Simulation summary

Zr6FeSi2 [P-62m]; r2SCAN; mean Fe spin moment together with the spin it induces in its surroundings: 2.38 μB
Sr2RhIrO8 [P-1]; r2SCAN; mean Rh spin moment together with the spin it induces in its surroundings: 2 μB
Ni(NO3)2·2H2O [P2_1/c]; r²SCAN+U+rVV10; mean Ni spin moment together with the spin it induces in its surroundings: 2 μB
ThV2O6 [C2/m]; r²SCAN+U; mean V spin moment together with the spin it induces in its surroundings: 1 μB
La2Co2GaC [Immm]; r2SCAN (remark: With all its spins parallel, the crystal lies 14 meV per spin above this order in r2SCAN, which is far less than in the model. So its spins don't follow the model, and none of these values can be relied on); mean Co spin moment together with the spin it induces in its surroundings: 0.44 μB
MgGaCrS4 [Imma]; r2SCAN; mean Cr spin moment together with the spin it induces in its surroundings: 3 μB
NiCrO4 [Cmcm]; r²SCAN+U; mean Ni spin moment together with the spin it induces in its surroundings: 2 μB
Ba2Ag2NiO2Se2 [I4/mmm]; r2SCAN; mean Ni spin moment together with the spin it induces in its surroundings: 1.8 μB
EuIr4B4 [P4_2/n]; r²SCAN+U; mean Eu spin moment together with the spin it induces in its surroundings: 6.98 μB
inverse weberite MnVF5·2H2O; r²SCAN+U; mean Mn spin moment together with the spin it induces in its surroundings: 5 μB; mean V spin moment together with the spin it induces in its surroundings: 2 μB
MgNiCo2O6 [P-1]; r2SCAN; mean Ni spin moment together with the spin it induces in its surroundings: 1.58 μB; mean Co spin moment together with the spin it induces in its surroundings: 0.80 μB
Ba2Ta3WO12 [R-3m]; r²SCAN+U; mean W spin moment together with the spin it induces in its surroundings: 1 μB
Sr3Cr2MoO9 [P-3m1]; r2SCAN; mean Cr spin moment together with the spin it induces in its surroundings: 2.84 μB
V6SnSi [Pm-3]; r2SCAN; mean V spin moment together with the spin it induces in its surroundings: 0.23 μB
NiIr2 [P-3m1]; r2SCAN; mean Ni spin moment together with the spin it induces in its surroundings: 0.69 μB
NaMgMoF6 [P-31c]; r²SCAN+U; mean Mo spin moment together with the spin it induces in its surroundings: 3 μB